Computed values

thermally driven ALD of Ru on Ru(0001) with ruthenium 2,4-pentanedionate, Ru(C5H7O2)3, followed by CH3OH (doses: 10 Pa for 2 s then 100 Pa for 10 s, with 5 s purges, acac: acetylacetonate) was studied in a mean-field microkinetic model on r2SCAN+rVV10//rev-vdW-DF2 (worse than guessing on published processes) (remark: this model missed its lab check; the model has no sink for the precursor's carbon, so any that stays limits growth; no growth of Ru, with solid C favoured; that may be false, as this functional puts deposition too far uphill), where its net growth per cycle of ruthenium at a deposition temperature of 100 °C equals 0.00 atoms/nm², its net growth per cycle of ruthenium at a deposition temperature of 200 °C equals 0.00 atoms/nm², its net growth per cycle of ruthenium at a deposition temperature of 300 °C equals 0.00 atoms/nm² and its net growth per cycle of ruthenium at a deposition temperature of 400 °C equals 0.00 atoms/nm².